Computed values

r²SCAN predicts that orthorhombic VFe14Ga [Cmmm] has a magnetisation of 2.07 T and a spin polarisation at Fermi level of -23 %.